{"compound": "YZrN2", "space_group": "P4/mmm", "system": "Ti-on-Y substitution, 1 out of 8", "method": "HSE06", "density of states within about 0.4 eV of the Fermi level [states/eV per atom]": 0.209}
{"compound": "W2MoTe6", "space_group": "P3m1", "system": "neutral Mo on the W site (site 1 of 2), 36 atoms/cell", "method": "HSE06", "calculated widest gap near the Fermi level [eV]": 1.238, "calculated gap between filled and empty levels [eV]": 1.238}
{"compound": "MnAl5", "space_group": "P-62m", "system": "neutral O interstitial, 36-atom cell", "method": "PBEsol", "remark": "doubtful: the moment doesn't fit the electron count, so bands are partly filled on this k-mesh", "net spin moment of the cell [μB]": 0.504, "largest spin moment on one atom [μB]": 0.519}
{"compound": "Sr2Pd4Ge3Si", "space_group": "P-4m2", "method": "HSE06", "density of states within about 0.4 eV of the Fermi level [states/eV per atom]": 0.404}
{"compound": "cadmium(II) iodide", "space_group": "P-3m1", "system": "ultrathin sheet, layer count 1", "method": "PET-MAD-S 1.6 (machine-learned potential)", "remark": "doubtful: it includes the strain energy of another functional's geometry", "energy of formation [eV per atom]": -0.86}
{"compound": "Rh4Zn3Sb", "space_group": "I4/mmm", "system": "Si-on-Sb substitution, 1 out of 4", "method": "PBEsol", "substitution energy [eV]": -1.20}
{"compound": "Sr2Ni4Ga3Sn", "space_group": "C222", "system": "Hg substituting for Ga (4-fold site), 1 in 9", "method": "HSE06", "density of states within about 0.4 eV of the Fermi level [states/eV per atom]": 0.419}
{"compound": "LiTaIrAl", "space_group": "F-43m", "system": "neutral Ir vacancy, 32-atom cell, from the pure elements", "method": "r2SCAN+rVV10", "defect formation energy [eV]": 6.53}
{"compound": "YbCu2Si2", "space_group": "I4/mmm", "system": "(100) slab, slab thickness = 3.9 Å", "method": "r2SCAN+SOC", "remark": "doubtful", "density of states within about 0.2 eV of the Fermi level [states/eV per atom]": 2.264}
{"compound": "Ca2Cu2Sn", "space_group": "C2/c", "system": "(100) slab, slab thickness = 14.1 Å", "method": "HISS", "work function [eV]": 2.52}
{"compound": "Hf2SnSSe5", "space_group": "Cm", "system": "sheet, 2 layers", "method": "HSE06+D3", "calculated band gap [eV]": 0.93}
{"compound": "Hf3S3Se2Te", "space_group": "P3m1", "system": "neutral Hf vacancy defect (next to 3 S), 36-atom supercell, referenced to the pure elements", "method": "r2SCAN+rVV10", "remark": "doubtful: it includes the strain energy of another functional's geometry", "defect formation energy [eV]": 5.02}